DFT results

rev-vdW-DF2 predicts that Zr3S2Se3Te in #8 has a mean density of states in a window of roughly ±0.4 eV centred on E_F of 0.201 states/eV per atom.

r2SCAN predicts that V2CrPd in #40 (remark: doubtful) has a calculated electronic band gap of 0.00 eV.

SOGGA predicts that ordered ScAs0.25Sb0.75 in #65 has a mean density of states in a window of roughly ±0.4 eV centred on E_F of 0.221 states/eV per atom.

MACE-MPA-0 (machine-learned potential) predicts that Zn6SiGe2O12 in #1 has a polycrystalline transverse sound velocity of 2.625 km/s and an elastic Debye temperature θ_D of 368.8 K.

r²SCAN+rVV10 predicts that a CoNiAs(010) slab in #62 (3.5 Å thick film) has a mean density of states in a window of roughly ±0.2 eV centred on E_F of 0.815 states/eV per atom, a degree of spin polarisation around E_F of -18.64 % and a highest spin moment of any atom of 1.777 μB.

PBEsol predicts that a neutral Bi vacancy in Na3Ba3PBi2 in P31m (27-atom cell) (remark: doubtful: the moment doesn't fit the electron count, so bands are partly filled on this k-mesh) has a cell spin magnetic moment of 0.750 μB and a highest spin moment of any atom of 0.036 μB.

r²SCAN+rVV10 gives a sheet of TaWSe4 in #51 (1-layer) an energy of cleavage of 0.39 J/m².

r2SCAN predicts that the As(P) defect (next to 6 Ru and 3 Ti) in TiRuP in #157 (substituted fraction x = 1/9) has a mean density of states in a window of roughly ±0.4 eV centred on E_F of 0.601 states/eV per atom.

HSE06+D3 gives a sheet of Hf3TiSe8 in P2/m (1 layer) a calculated electronic band gap of 0.86 eV.

MS-PBEl gives a BaAgZn2(11-20) slab in #166 (6.7 Å thick film) (remark: doubtful: it includes the strain energy of another functional's geometry) a surface energy γ of 0.64 J/m².

vdW-DF-cx predicts that the (010) surface of Ag4SiSe4 in Cm (8.8 Å film) (remark: doubtful: it includes the strain energy of another functional's geometry) has a surface energy γ of 0.36 J/m².

optB88-vdW gives Zr8IrPt15Ag8 in I-4m2 a mean density of states in a window of roughly ±0.4 eV centred on E_F of 0.374 states/eV per atom.